| formula | space group | theory | formation energy from the elements [eV/atom] |
|---|---|---|---|
| orthorhombic Cu3AsP2Cl2 | Fmm2, No. 42 | PET-OMAD-S (machine-learned potential) | -0.08 |